First-principles data

orthorhombic Ag1 Ca2 Cu3 Ni6 (Imm2, No. 44) by PBEsol -> volume per atom 14 Å^3/atom